First-principles data

At the r²SCAN+rVV10 level, the reaction H2Se(g) → SeH* + H* (dissociative adsorption; SeH goes to the Al atom and H to the As atom) at two bonded surface atoms (bare Al and bare As) on clean AlAs(110) (1.36 nm² cell) shows a μz(TS) − μz(initial surface) per cell with z pointing out of the surface of 0.02 e Å and a Δμ⊥ of the cell (outward), products adsorbed relative to the surface before the step of -0.16 e Å.
According to r²SCAN+rVV10, the etch step *AlCl2 + HCl(g) → *AlCl2-Cl + H (on 1 O) (HCl splitting its H-Cl bond; once the site has reacted with 2 HCl) on amorphous-phase Al2O3 with a clean, unfunctionalized surface (at a site with one Al that starts bonded to O at 1.84, O at 1.87, O at 1.90, Cl at 2.12 and Cl at 2.39 Å, 1.11 nm² cell) (remark: one patch of a glass that a learned potential made) has a shift in the cell's outward dipole moment in the adsorbed-product state, referenced to the surface before the step of -0.01 e Å.